SnO2(0001) surface (space group P3221), 10.4 Å thick film
functional: LAK
remark: doubtful: it includes the strain energy of another functional's geometry
surface energy γ: 0.90 J m-2

AlGaN2(11-20) surface (space group P3m1), 9.5 Å thick film
functional: HSE06@PBE
calculated minimum vertical band gap: 3.489 eV

NaBiS2(11-20) surface (space group R-3m), 8.0 Å thick film
functional: WC
remark: doubtful: it includes the strain energy of another functional's geometry
surface energy γ: 0.44 J m-2

Li2LuCl5 (space group I4/m), (100) surface, 4.0 Å film
functional: RPBE
valence band maximum below the vacuum level: 6.44 eV

high-temperature clinoenstatite (MgSiO3) (space group C2/c), N substituting for O (3-fold site), 4.17% N
functional: DFT (PBEsol)
net spin magnetization integrated over the cell: 1 μB

Pb3SSe2 (space group Immm), (001) surface, 12.8 Å film
functional: DFT (PBEsol)
valence band maximum below the vacuum level: 4.68 eV

FeTe2, (010) film, about 9 Å thick, with Se for the outermost Te
functional: DFT (LDA)
DOS within ~0.2 eV of EF: 0.879 states/eV per atom
spin polarization around the Fermi energy: -28.32 %
maximum atom-resolved spin moment: 1.477 μB

GeSi3 (space group R3m)
functional: HSE03
calculated band gap: 0.95 eV